Calculations on Cu2O3 [Fdd2] with r²SCAN yield an effective mass of electrons of 1.09 m_0.
With r²SCAN, we obtain for RuOsN4 [P2/m, monoclinic] (superlattice period 1 + 1) a volume of 9 Å³/atom.
Calculations on SnPb3SeSTe2 [Pm, monoclinic] (superlattice period 2 + 2) with DFT-LDA (remark: doubtful: it includes the strain energy of another functional's geometry) yield an E_f of -0.4 eV atom⁻¹.
Calculations on RuFeSr2O6 [Fm-3m, cubic] with GGA-PBEsol yield a net magnetization of 0.6 Bohr magnetons per atom.
With r²SCAN, we obtain for 2H-AuAlO2 [P63/mmc] a volume of 11 Å³/atom.
Calculations on SiSe2 [I-42d, tetragonal] with PET-MAD-S 1.6 (machine-learned potential) yield an elastic constant C44 of 30.84 GPa, a polycrystalline Poisson's ratio ν (Hill average) of 0.223, a longitudinal wave velocity of the polycrystalline aggregate of 3.580 km/s, a polycrystalline transverse sound velocity of 2.137 km/s and an elastic Debye temperature θD of 237.3 K.
Calculations on Zn5CdSe3S3 [R3, rhombohedral] (superlattice period 2 + 2) with DFT-LDA (remark: doubtful: it includes the strain energy of another functional's geometry) yield an E_f of -0.7 eV atom⁻¹.
With r²SCAN, we obtain for Nb5Pd [P4/mmm] an optical constant n at 193 nm of 0.895 and an imaginary part of the refractive index at 193 nm of 2.890.